PBEsol run on ordered Ba₀.₅Sr₁.₅PdAg₃Ga₄ (space group No. 42) (remark: doubtful: the cell and its end members may not have kept one structure) finished: energy of mixing from Ba2PdAg3Ga4 and Sr2PdAg3Ga4 in the P-4m2 structure = 0.450 meV/atom